[PBEsol on r2SCAN+rVV10 geometries] free-standing (111) slab of cubic (Fm-3m) ZrO2 with 4 cation layers, bare surfaces, constrained to its original symmetry (remark: not checked against measurements; keeps its phase only while its symmetry is held): surface energy γ (mean of both faces) = 1.0 J m⁻², energy with respect to the bulk monoclinic (P21/c) phase = 499.5 meV per cation, absolute difference in E_vac between the top and bottom surfaces = 0.00 eV
[rev-vdW-DF2] Ni2Si (dinickel silicide) (Pnma), (1 1 0) face, outer planes as cut: Ni/Ni/Ni/Ni at depths of 0.0/0.4/0.6/1.0 Å, axes: 5.0 × 3.7 × 7.0 Å (remark: not checked against measurements): surface energy γ (at mid-range chemical potentials) = 2.6 J m⁻², surface energy γ (Si-poor limit) = 2.4 J m⁻², surface energy γ (Si-rich limit) = 2.8 J m⁻²
[r2SCAN+rVV10] unsupported 4-cation-layer HfO2 (111) slab cleaved from the monoclinic P21/c phase, bare surfaces (remark: not checked against measurements): surface energy γ (mean of both faces) = 1.7 J m⁻², energy with respect to the bulk monoclinic (P21/c) phase = 656.4 meV per cation, absolute difference in E_vac between the top and bottom surfaces = 0.00 eV
[r2SCAN on r2SCAN+rVV10 geometries] a free-standing (010) film of 8 cation layers cut from polar orthorhombic (Pca21) Hf0.5Zr0.5O2, polar axis c, Hf and Zr in alternate planes, bare (remark: not checked against measurements): surface energy γ (mean of both faces) = 2.0 J m⁻², energy with respect to the bulk monoclinic (P21/c) phase = 461.2 meV per cation, total energy of the corresponding bulk phase relative to the bulk m-phase (P21/c) = 54.6 meV per cation, absolute difference in E_vac between the top and bottom surfaces = 0.00 eV